DFT results

Task: estimate the r2SCAN+rVV10 shifted to the HSE06 gap result for monoclinic CdCl8SnSr2 (P2/m, monoclinic).
Answer: n (λ = 589 nm, E at 43° to a) 1.83, RI at 589 nm (43° from the c axis) 1.86 and real part of the refractive index for E ∥ b at 589 nm 1.90

Q: What does r2SCAN shifted to the HSE06 gap give for monoclinic O4SiSm2Te?
A: The RI at 589 nm (35° from the c axis) is 2.29, the n (λ = 589 nm, E at 40° to a) is 2.35 and the real part of the refractive index for E ∥ b at 589 nm is 2.51.

Q: What does r2SCAN shifted to the HSE06 gap give for tetragonal YCmV2O8 (I-4m2, tetragonal)?
A: The refractive index perpendicular to the c axis at 589 nm is 2.03 and the RI at 589 nm (along c) is 2.19.

Q: What does r2SCAN shifted to the HSE06 gap give for tetragonal Bi2CmO4Cl (P4/mmm, tetragonal)?
A: The refractive index perpendicular to the c axis at 589 nm is 2.32 and the RI at 589 nm (along c) is 2.25.

Task: estimate the r2SCAN+rVV10 shifted to the HSE06 gap result for Fr3Bi2Cl9 (P-3m1).
Answer: refractive index perpendicular to the c axis at 589 nm 1.99 and RI at 589 nm (along c) 2.00

Q: What does r2SCAN+rVV10 shifted to the HSE06 gap give for triclinic C12H23BrO3 (P-1, triclinic)?
A: The n(589 nm, E nearly ⊥ ac) is 1.58, the RI at 589 nm (34° from the c axis) is 1.59 and the n (λ = 589 nm, E at 28° to a) is 1.66.

Q: What does r2SCAN+rVV10 shifted to the HSE06 gap give for hexagonal LiBrO4·3H2O (P6_3mc, hexagonal)?
A: The refractive index perpendicular to the c axis at 589 nm is 1.64 and the RI at 589 nm (along c) is 1.61.

Q: What does r2SCAN+U shifted to the HSE06 gap give for monoclinic Ca3O7V2 (Cm, monoclinic)?
A: The n (λ = 589 nm, E at 45° to a) is 2.28, the real part of the refractive index for E ∥ b at 589 nm is 2.56 and the RI at 589 nm (45° from the c axis) is 2.84.